DFT results

[r²SCAN+rVV10] C3H5F5N2O2V2 (space group P2_1): average electron effective mass = 12.00 m_0
[r²SCAN] PbNa2F6 (space group P-31m): average electron effective mass = 0.91 m_0
[r²SCAN] RbZn2Se2O7H (space group P-1): average electron effective mass = 2.60 m_0
[r²SCAN+rVV10] Hg2LiBr5 (space group P1): average electron effective mass = 0.59 m_0
[r²SCAN+rVV10] Cs3Nb2I9 (space group P63/mmc): average electron effective mass = 22.00 m_0
[r²SCAN+U+rVV10] Mn2K3Cl7 (space group I4/mmm): average electron effective mass = 4.00 m_0
[r²SCAN+U] La3Fe2Cr2CmO12 (space group Pmm2): average electron effective mass = 25.00 m_0
[r²SCAN] Ca2GeB2O7 (space group P-421m): average electron effective mass = 0.60 m_0
[r²SCAN+U+rVV10] Ti3SeBr7 (space group P3): average electron effective mass = 15.00 m_0
[r²SCAN] Y3BO6 (space group Cmc2_1): average electron effective mass = 2.60 m_0
[r²SCAN] Rb2N2F (space group C2/m): average electron effective mass = 1.80 m_0
[r²SCAN+rVV10] Cs2PuI5Cl (space group I4mm): average electron effective mass = 7.90 m_0